Computed values

When La2IrTe (No. 160) is calculated with r2SCAN+rVV10, the mean La Bader volume is 23.2 Å^3, the mean Ir Bader volume is 32.7 Å^3 and the mean Te Bader volume is 41.5 Å^3.

We ran r2SCAN+rVV10 on NaLaBr4 (No. 13) and found that its La quadrupolar coupling constant C_Q (absolute value) is 26.4 MHz and its highest pure quadrupole resonance frequency of lanthanum is 5.63 MHz.